Simulation summary

Compound; Symmetry; Method; X-ray absorption cross section at the first maximum of the fluorine K edge from the Bethe–Salpeter equation [Mb]
nitrogen trifluoride (NF3); No. 198; the Bethe-Salpeter equation for an X-ray absorption spectrum (on r²SCAN's bands); 4.78